Calculated properties

tetragonal Pd-Pt-Zn compound Pd₁₂Pt₃Zn (P4/mmm); DFT-r2SCAN; ρ × λ (worst axis) 14.2 ×10⁻¹⁶ Ω m²; current spin polarisation P 16 %
hexagonal scandium palladium germanide Sc₂Pd₁₂Ge₇ (P6̄); DFT-r2SCAN; ρ × λ (worst axis) 35.5 ×10⁻¹⁶ Ω m²
tetragonal Nb-Pt-Al compound NbPt₁₂Al₃ (P4/mmm); DFT-r2SCAN; ρ × λ (worst axis) 28.4 ×10⁻¹⁶ Ω m²
Cu2MnCr3S8 (Pmna); DFT-r2SCAN; ρ × λ (worst axis) 50.6 ×10⁻¹⁶ Ω m²; current spin polarisation P 72 %
monoclinic titanium niobium carbide Ti₅NbC₅ (C2/m); DFT-r2SCAN; ρ × λ (worst axis) 19.7 ×10⁻¹⁶ Ω m²
monoclinic Mg-Ga-Al compound MgGa₂Al₆ (C2/m); DFT-r2SCAN; ρ × λ (worst axis) 8.24 ×10⁻¹⁶ Ω m²
orthorhombic Ca-Ag-Sn compound CaAgSn₂ (Cmcm); DFT-r2SCAN; ρ × λ (worst axis) 65.7 ×10⁻¹⁶ Ω m²
La6GeSe2S3 (C2/m); r2SCAN+rVV10; ρ × λ (worst axis) 35.2 ×10⁻¹⁶ Ω m²
monoclinic ordered Hf₀.₅Zr₀.₅Bi₂ (P2/m); r2SCAN+rVV10; ρ × λ (worst axis) 132 ×10⁻¹⁶ Ω m²
Ba3Sn4Bi (I4/mcm); DFT-r2SCAN; ρ × λ (worst axis) 64.9 ×10⁻¹⁶ Ω m²
tetragonal Nb-V-Ga compound NbVGa₂ (P4/mmm); DFT-r2SCAN; ρ × λ (worst axis) 20.3 ×10⁻¹⁶ Ω m²
tetragonal Sc-Co-In compound Sc₄CoIn₃ (P4/mmm); DFT-r2SCAN; ρ × λ (worst axis) 46.7 ×10⁻¹⁶ Ω m²; current spin polarisation P 42 %